Simulation summary

compound & space group & system & theory & remark & heat of solution from its element [eV] \\
\hline
FeNi₈ & I4/mmm, no. 139 & dilute solid solution of antimony & r2SCAN & it replaces Fe; with a chemical potential of -0.54 eV for the replaced atom & 0.21 \\
LaFe9Si4 & I4/mcm & dilute S solute & r2SCAN & it replaces Si; with a chemical potential of -0.76 eV for the replaced atom & -0.44 \\
chromium aluminum carbide MAX phase & P6₃/mmc, no. 194 & dilute solid solution of rhodium & r2SCAN & it replaces Al; with a chemical potential of -0.51 eV for the replaced atom & -0.20 \\
CaIr3Si7 & R-3c & dilute Ag solute & r2SCAN & it replaces Ir; with a chemical potential of -2.0 eV for the replaced atom & 0.86 \\